With HSE, we obtain for Ca on Y's site next to Ge on Y's site in cubic Y2O3 (Ia-3) (charge +2, spin 1, on the Y site with 6 O at a mean 2.28 Å and the Y site with 6 O at a mean 2.28 Å, about C1 symmetry, nucleus: Y with 6 O at 2.20 to 2.46 Å, 4.7 Å from the atom with the most spin) (remark: the isotropic part lacks core polarization) a ⁸⁹Y isotropic hyperfine coupling constant of 4.18 MHz and an anisotropic ⁸⁹Y hyperfine parameter b (A∥ = a + 2b) of 0.08 MHz.